{"formula": "ordered LiBr0.25Cl0.75", "sg": "Pm-3m", "xc": "PBEsol", "average ε_∞": 3.195, "mean long-wavelength refractive index": 1.787, "birefringence (n_e − n_o)": 0.000}
{"formula": "rock-salt HfC", "sg": "Fm-3m", "xc": "RPBE", "DOS within ~0.2 eV of E_F [states/eV per atom]": 0.138}
{"formula": "YMnSi (100)", "sg": "P4/nmm", "case": "7.7-Å-thick slab", "xc": "PBEsol", "average distance from each atom to its closest neighbor [Å]": 2.484, "slab thickness d between the centres of the outermost atoms [Å]": 5.890, "min. internuclear distance [Å]": 2.307}
{"formula": "LaAgPb5", "sg": "P4/mmm", "case": "Zr_La center, 1-in-4 replacement", "xc": "PBEsol", "DOS within ~0.4 eV of E_F [states/eV per atom]": 0.560}